Simulation summary

[ωB97X-D3(BJ)] gaseous CrO2F, name: fluorodioxochromium: Hirshfeld charge on the Cr atom = 0.87 e, Hirshfeld charge on each O atom = -0.30 e, Hirshfeld charge on the F atom = -0.27 e, Hirshfeld spin population on the Cr atom = 1.14, Hirshfeld spin population on each O atom = -0.07, Hirshfeld spin population on the F atom = 0.01
[ωB97X-D3(BJ)] gaseous CrO2Br2⁺, doublet, rearranged, cation of: dibromodioxochromium: Hirshfeld charge on the Cr atom = 0.76 e, least positive Hirshfeld charge on one O atom = -0.18 e, most positive Hirshfeld charge on one O atom = -0.13 e, least positive Hirshfeld charge on one Br atom = 0.11 e, most positive Hirshfeld charge on one Br atom = 0.44 e, Hirshfeld spin population on the Cr atom = 1.23